First-principles data

Crystal	Space group	System	Theory	Conductivity mass with 10²⁰ electrons per cm³ at 300 K [mₑ]	Peak power factor with electrons at 300 K for 10 fs [μW/(cm K²)]	Peak power factor with electrons at 300 K for 10 fs along the best axis [μW/(cm K²)]	Conductivity mass with 10²⁰ holes per cm³ at 300 K [mₑ]	Peak power factor with holes at 300 K for 10 fs [μW/(cm K²)]	Peak power factor with holes at 300 K for 10 fs along the best axis [μW/(cm K²)]
cubic Ca3SbN	Pm-3m, cubic	temperature: 300, doping: 20	r2SCAN with spin-orbit coupling	0.35	5.3	5.3	0.37	3.5	3.5
trigonal KZr2N3	P-3m1, trigonal	temperature: 300, doping: 20	r2SCAN with spin-orbit coupling	0.64	16.2	18.1	0.81	35.8	51.8